Computed values

According to r2SCAN with HSE06 band edges, an interstitial hydrogen atom (H_i) in Cu2In2SeS3 (space group No. 5) (in the growth limit that most favours this defect) (remark: further charges may be stable) has a formation energy with Fermi level at valence band top (charge +1) of 0.84 eV and a formation energy with Fermi level at valence band top (charge -1) of 2.97 eV.